Formula	Space group	Functional	Result
BaRh2Si	R-3m	MACE-MPA-0 (machine-learned potential)	formation enthalpy -0.58 eV/atom
Hg3Mg2Se5	R3m	optPBE-vdW	V/N 29.5 A^3/atom